dried amorphous SiO2 substrate with exposed, strained silicon sites and 1.4 × 10¹⁴ free OH groups per cm², O atom (in C5H13AlO; bonded to C and Al, and to Si of the surface) of reacted AlMe2(OiPr) (inserted into a surface Si-O bond), coverage 0.69 × 10¹⁴ cm⁻²; HSE06 ΔSCF on r2SCAN+rVV10 geometries (remark: not checked against measurements; one small patch, and a learned potential made the glass; the surface is metastable, as it has a lower form; other products may be lower); ΔBE(O 1s) vs. O bonded to C and Al in AlMe2(OiPr)(g) 2.47 eV
fluorinated monoclinic HfO2(-111) at a coverage of 18.3 F nm⁻², one impact of a neutral 35 eV Ar atom, incident along the normal, aimed at a point 0.1 Å from the highest Hf atom, on a line that passes 0.54 Å from F 1.8 Å above the top and 0.10 Å from Hf at the top, slab at 0 K, at the moment of the greatest force on the projectile; r2SCAN (remark: not checked against measurements; one trajectory, not a mean); potential energy with respect to the substrate at rest and the projectile at infinite separation 12.17 eV
gas-phase dissociation RhCp(CO)(PMe3) → RhCp(PMe3) + CO; B2GP-PLYP-D3(BJ)//ωB97X-D3(BJ) (remark: not checked against measurements; a ground state's spin is unsure); dissociation energy at 0 K 3.04 eV
bare RuO2(110) surface, reaction H2 → H* + H*, 1.18 nm² supercell; RPBE//r2SCAN+rVV10 (remark: not checked against measurements; its electronic state is in doubt; r2SCAN+rVV10's magnetism here may be an artefact); ΔE_rxn (separated reactants → adsorbed products) -0.66 eV
Ni3Si (space group No. 221), F trapped at a vacancy of Si, F in 12-fold Ni coordination; r2SCAN; minimum F-Ni distance 2.51 Å; off-center displacement of F from the vacancy at the nearest ideal Si site 0.00 Å
amorphous SiOC (9 at.% C, no H, modeled as Si42C10O64), reaction Si-O + NH3 → Si-NH2 + H-O of one molecule with one Si-O bond, at a typical Si–O–Si linkage of 129°, breaking bond 1.66 Å, target Si bonded to 3 O and 1 C, leaving O to 2 Si; rev-vdW-DF2 on r2SCAN+rVV10 geometries (remark: not checked against measurements; the glass is a bond-switching model; other bonds change too); energy of the molecular precursor state relative to the gas-phase molecule plus the empty glass -0.65 eV
pair of neutral Li and Ba atoms in vacuum, lowest electronic state found, unrestricted calculation; scalar-relativistic r2SCAN; expectation value of S² at a separation of 0.35 Å 3.75; expectation value of S² at a separation of 0.4 Å 3.75; expectation value of S² at a separation of 0.45 Å 0.84; expectation value of S² at a separation of 0.5 Å 3.75; expectation value of S² at a separation of 0.6 Å 3.76; expectation value of S² at a separation of 0.7 Å 3.76
zinc-blende InP (space group F-43m), F on P's site, charge +2, F relaxed off the site, no free-carrier scattering, 1e20 defects/cm³; r2SCAN + T-matrix and Boltzmann transport (remark: this method missed its lab check on dopants that give free carriers; the defect's scattering is probably a little low; rough, as a distortion around the defect is nearly unstable); lattice thermal conductivity at room temperature with a boundary scattering length of 20 nm 3.22 W/m-K; lattice thermal conductivity at room temperature with a boundary scattering length of 100 nm 5.50 W/m-K; lattice thermal conductivity at room temperature with a boundary scattering length of 1000 nm 7.92 W/m-K
GeO2/Ge(111), O atom (bonded to 2 Ge at 1.74 to 1.75 Å with an angle of 129°; 4.6 Å into the amorphous GeO2 from the interface) in a stack; HSE06 ΔSCF (remark: atoms' shifts narrowly missed their lab check; one small model of the interface); O 1s CLS vs. mean BE inside a-GeO2 0.01 eV
amorphous indium gallium zinc oxide with an atomic ratio of In:Ga:Zn = 2:2:1, O atom (bonded to 1 In and 2 Ga at 1.88 to 2.13 Å), melt-quench model no. 1, without defects; r2SCAN (remark: such values missed their lab check; a learned potential made the glass); NQCC C_Q for ¹⁷O 5.13 MHz; electric-field-gradient (EFG) asymmetry η 0.28
gas-phase dissociation W(CO)5(CNMe) → W(CO)5 + CNMe, CNMe: methyl isocyanide; PBE0-D3(BJ)//ωB97X-D3(BJ) (remark: not checked against measurements); dissociation energy at 0 K 2.27 eV
wurtzite GaN with Y on 33.3% of the cation sites, (0001) film at +1% biaxial strain, one quasi-random Ga32Y16N48 cell, lowest unconstrained path found for polarization reversal in 48 formula units; HSE06 on r2SCAN+rVV10 geometries; calculated band gap Eg (at the transition state) 2.67 eV